Simulation summary

With WC, we obtain for AlCo3Mn2 (Cmmm, no. 65) ((100)-plane biaxial strain: +0.75%) a density of states within about 0.2 eV of the Fermi energy of 0.472 states/eV per atom, a spin polarization around the Fermi energy of 81.62 % and a highest spin moment of any atom of 2.790 Bohr magnetons.

Calculations on Al5Ge3 (P1, no. 1) (same cell size and shape as Si5Ge3) with PBEsol yield a density of states within about 0.2 eV of the Fermi energy of 0.480 states/eV per atom.